DFT results

quartz (O2Si) (space group P3_221), S_O-V_Si associate, charge +2, atom: O with 1 S at 1.57 Å and 1 Si at 1.71 Å, 1.5 Å from the defect
functional: r2SCAN meta-GGA
net Bader charge on O in the ground state: -1.39 e
change in O Bader charge relative to the perfect crystal: 0.23 e

free-standing (101) slab of tetragonal (P42/nmc) ZrO2 with 3 cation layers, planes indexed using lattice constants 3.6, 3.6, 5.2 Å, after adsorption of 4 H2O on each face of the 45 Å² cell
functional: PBEsol on r2SCAN+rVV10 geometries
remark: not checked against measurements
total energy referenced to the bulk monoclinic (P21/c) crystal and isolated H2O molecules at T = 0 K: -84.5 meV per cation
parent bulk phase energy with the monoclinic (P21/c) bulk set to zero: 78.7 meV per cation

elementary step SiClN(CH3)2* → SiN(CH3)2* + Cl* on the Si-terminated (011) surface of IrSi (axes b < a < c)
functional: harmonic transition-state theory on RPBE//rev-vdW-DF2
log10(k_1/s⁻¹), forward step, T = 200 °C: 3.5
log10(k_1/s⁻¹), forward step, T = 300 °C: 5.1
log10(k_1/s⁻¹), forward step, T = 400 °C: 6.2
log₁₀(k_−1/s⁻¹), reverse step, per site with θ = 1 for each reacting adsorbate, T = 300 °C: 7.5

adsorbate-free Cu(111), surface Cu atom (bonded to 9 Cu, and to Hf of the adsorbate; 0.1 Å below the adsorbate-free surface's top heavy atom; one of 2 alike) beside intact adsorbed HfF4, at a coverage of 1.14/nm²
functional: RPBE ΔSCF on r2SCAN+rVV10 geometries
remark: its lab check passed, but had no case like this
Cu 2p3/2 core-level binding energy (CLBE, Fermi-level reference, aligned to one measured peak): 932.80 eV
Cu 2p3/2 relative binding energy (substrate line set to zero): -0.01 eV

interstitial hydrogen near the interface between amorphous SiO2 and amorphous InGaZnO4 in model 2, depth of 1.5 Å in amorphous SiO2 from interface 1, 1 O neighbor(s) in charge state +1, 1 O neighbor(s) in charge state -1
functional: HSE06 hybrid DFT
remark: one site in one model; one charge is only metastable; includes a wider rearrangement of the stack; the H stays a proton, with its electrons on the stack's own atoms; this method missed its lab check; includes rebonding
Franck–Condon (vertical) transition level from charge -1 to 0, above E_v of a-InGaZnO4: 1.02 eV
E_rel (q: -1 → 0, after the vertical transition): 1.62 eV
configuration coordinate displacement ΔQ for the 0/-1 transition: 12.1 amu^½ Å

bare TiN(100), ordered monolayer of the phosphonic acid C10H6F17O3P (R-PO(OH)2 → RPO3* + H2, R = 1H,1H,2H,2H-perfluorodecyl), 3.74 molecules per nm², 2 per cell
functional: BEEF-vdW on rev-vdW-DF2 geometries
remark: not checked against measurements
reaction energy per molecule relative to the uncoated surface and gas-phase molecules (negative = favorable): -3.47 eV
WF of the uncoated surface: 3.14 eV

tetragonal PbTiO3(001) thin film (space group P4mm) with vanadium (001) top and bottom electrodes shorted together, 17 cation layers, TiO2-terminated, bcc V strained to match the film, abrupt interfaces, single domain
functional: r2SCAN+rVV10
remark: this method missed its lab check; the electrode is strained by up to 7.9%; sensitive to the k-mesh; carriers spilled into the film in r2SCAN+rVV10, so barriers and fields reflect a pinned band edge, not the interface; includes any change in the interface's bonding
electron barrier change ΔΦ_n upon polarization switching (away from the electrode minus toward it): 0.28 eV
thick-film-scaled ΔΦ_B for electrons (P away from electrode − P toward electrode): 0.29 eV
effective interfacial screening length: 0.014 Å

(11-24)[1-100] symmetrical tilt boundary in hexagonal close-packed zirconium
functional: LAK + Landauer transport
remark: the same calculation in r2SCAN missed its lab check; a lower structure may exist; may depend on the cell's size; the boundary changed form in its last relaxation
RA product: 5.97 fΩ m²
mean reflection coefficient for electrons: 75.9 %
G/A (Landauer): 0.1273 ×10¹⁵ S/m²

TiO2 (rutile), (111) film strained 25% of the way to the lattice of SnO2, space group C2, the ideal rutile cell's axes a ≤ b, single domain at 0 K and fixed strain
functional: r2SCAN+rVV10 with PBEsol's Born charges and ε∞
remark: this method missed its lab check; its symmetry isn't settled; undoped rutile TiO2 comes out much too soft
lowest principal static dielectric constant: 225
intermediate principal static dielectric constant: 228
maximum principal static relative permittivity: 730

(-111)-oriented monoclinic HfO2 after surface hydroxylation (2.3 × 10¹⁴ terminal and 2.3 × 10¹⁴ bridging OH groups/cm²), surface Hf atom (bonded to 6 O, and to F of the adsorbate; 1.9 Å below the adsorbate-free surface's top heavy atom) beside intact adsorbed hexafluorobutadiene, at a coverage of 0.76/nm²
functional: HSE06 ΔSCF on r2SCAN+rVV10 geometries
remark: its lab check passed, but had no case like this; its calibration, in a metal, may not carry over; a bond of the surface opens; less sure for a transition metal in a compound
Hf 4f7/2 binding energy (referenced to the vacuum level of the adsorbate-free surface, calibrated to one measured line): 21.52 eV

isolated neutral B–Sb atom pair, lowest state identified, spin-unrestricted SCF
functional: scalar-relativistic r2SCAN
S² expectation value at an internuclear distance of 0.125 Å: 0.56
S² expectation value at an internuclear distance of 0.15 Å: 0.00
S² expectation value at an internuclear distance of 0.2 Å: 0.00
S² expectation value at an internuclear distance of 0.25 Å: 0.00
S² expectation value at an internuclear distance of 0.3 Å: 0.00
S² expectation value at an internuclear distance of 0.35 Å: 0.00

thermal atomic layer deposition of NiAl on the Al/Ni-terminated NiAl(110) surface using Ni(Me-amd)2 followed by Al(CH3)3, doses: 10 Pa for 2 s then 100 Pa for 10 s, with 5 s purges, Me-amd: N,N'-dimethylacetamidinate
functional: a mean-field microkinetic model on RPBE//rev-vdW-DF2 (worse than guessing on published processes)
remark: this model missed its lab check; growth from the precursor alone may be false; the precursor already loosens a ligand as it lands; the model has no sink for the precursor's carbon, so any that stays limits growth; unlimited, CVD-like growth from an endless supply of gas, off the film's composition, with solid C favoured; not yet steady
net number of Al atoms deposited per unit area per cycle at 200 °C: 0.00 atoms/nm²
net number of Ni atoms deposited per unit area per cycle at 200 °C: 0.66 atoms/nm²

SiH2Cl adspecies on the Si termination of NiSi2(111)
functional: rev-vdW-DF2
remark: this method missed its lab check
formation energy (gas-phase references: SiH4, HCl, H2): -1.52 eV

Al–Cl scission on Al/Sc-terminated Al3Sc(111) (*Al(N(CH3)2)Cl → *Al(N(CH3)2) + *Cl)
functional: RPBE//rev-vdW-DF2
remark: this method puts whole depositions too far uphill
reaction energy E_rxn, non-interacting separate adsorbates: 0.06 eV

diamond cubic Si, C_Si-Co_i associate, q = 0, C2v
functional: r2SCAN meta-GGA
remark: further local modes may be missing
average C–Si bond length (4 bonds of the defect C, 64-site supercell, single k-point): 1.997 Å
net spin magnetic moment: 1 μ_B

amorphous In-Ga-Zn oxide (In:Ga:Zn = 1:2:1), O atom (of those within 4 Å) whose 1s level changes most at an O vacancy holding two H (charge 0)
functional: LAK ΔSCF on r2SCAN geometries
remark: not checked against measurements; a learned potential made the glass; some sites include a lasting rearrangement of the glass
mean O 1s core-level binding-energy shift over 4 sites (relative to the O mean in the defect-free film): -0.52 eV
minimum ΔE_B(O 1s) over 4 sites, referenced to the mean for O in the defect-free film: -0.83 eV
XPS binding-energy shift of O 1s from the oxygen average in the defect-free film (highest value among 4 sites): 0.00 eV
1-standard-deviation spread of the O 1s XPS chemical shift over 4 sites: 0.38 eV

isolated neutral Ru–Ir atom pair, lowest potential curve found, separated-atom asymptote set to zero
functional: scalar-relativistic CCSD(T)
remark: not checked against measurements; lacks spin-orbit coupling, which matters here
energy relative to the separated atoms at R = 1.1 Å: 145.0 eV
energy relative to the separated atoms at R = 1.2 Å: 86.30 eV
energy relative to the separated atoms at R = 1.3 Å: 50.35 eV
energy relative to the separated atoms at R = 1.4 Å: 28.39 eV
energy relative to the separated atoms at R = 1.5 Å: 15.09 eV
energy relative to the separated atoms at R = 1.6 Å: 7.164 eV

clean W(110) vs. amorphous SiO2 with 4.1 OH/nm², initial uptake of MoOCl4 after the inhibitor butanal (100 Pa; a layer with a one-molecule gap in each cell wherever it stays), precursor gas at 10 Pa
functional: transition-state theory on rev-vdW-DF2//r2SCAN+rVV10 (no better than guessing on published processes)
remark: this method missed its lab check on sticking probabilities; first steps on ideal surfaces, not a film's selectivity; one patch of a glass that a learned potential made; the slab has a lower form; this approach missed its lab check on selectivity; uptake on W(110) may be too high
log10 of the uptake rate ratio of W(110) to SiO2 at 250 °C: 2.3
log10 of the uptake rate ratio of W(110) to SiO2 at 400 °C: 2.9
log10 of the uptake rate ratio of W(110) to SiO2 at 550 °C: 3.2

a-Ga2O3, 108 O atoms, melt-quench model no. 4, without defects
functional: r2SCAN meta-GGA
remark: such values missed their lab check; a learned potential made the glass
overall mean magnitude of the ¹⁷O NMR quadrupolar coupling C_Q: 5.18 MHz
site-averaged magnitude of the ¹⁷O NMR quadrupolar coupling C_Q (97 sites with 3 metal atoms in the first coordination shell): 5.42 MHz
site-averaged magnitude of the ¹⁷O NMR quadrupolar coupling C_Q (9 sites with 4 metal atoms in the first coordination shell): 2.57 MHz

gas-phase ion-pair formation e⁻ + Mo(CO)2(CNMe) → Mo(CO)2⁺ + CNMe⁻ (as loosely held pieces) + e⁻, CNMe: methyl isocyanide
functional: PBE0-D3(BJ)//ωB97X-D3(BJ)
remark: not checked against measurements
thermodynamic energy threshold E_thr at 0 K: 10.02 eV

periclase (MgO), C_O center
functional: DD-RSH-CAM
remark: the host's gap may be too wide
E(-1/-2) - E_VBM: 6.25 eV
E_CBM - E(-1/-2): 2.27 eV

α-Al2O3 (space group R-3c), Ir_Al center, μ_tot(q = +2) = 2 μB, μ_tot(q = +1) = 1 μB
functional: DD-r2SCAN
remark: such barriers missed their lab check, and real ones can be far lower
Marcus barrier for hole capture in charge state +1: 0.17 eV

SiO2/4H-SiC (polar faces), Si atom (bonded to 4 C at 1.88 to 1.97 Å; bonded to the added C; 0.7 Å into the 4H-SiC from the interface at the Si face (0001) of 4H-SiC) at interstitial C (charge 0; 1.0 Å into the amorphous SiO2 from the interface at the Si face (0001) of 4H-SiC) in a stack
functional: r2SCAN ΔSCF on HSE06 geometries
remark: atoms' shifts narrowly missed their lab check; one small model of the interface; a bond of the stack has broken; the frozen core made Si's shifts 12% too large in test molecules
defect-induced shift in the Si 2p binding energy of the same atom: 0.41 eV

β-Si3N4(0001) with 6.0 OH and 6.0 NH per nm², after replacing 4.0 OH per nm² by Cl, 1.50 nm² cell
functional: r2SCAN+rVV10
remark: from a provisional projection; the starting surface has a lower form
mean ICOHP per Cl–Si bond, added Cl with 1 Si neighbours: -7.45 eV
average covalent bond order ICOBI between Cl and Si for newly added Cl bonded to 1 Si: 0.84